DFT results

Calculations on In3Se2S2 (C2/m) ((001) in-plane biaxial strain of -3%) with DFT-PBEsol yield a volume of 22.5 Å³/atom.
Calculations on ordered FrRb0.5K1.5H3 (Cm) with MGGAC yield a hole mass (harmonic mean over directions) of 0.960 m_e.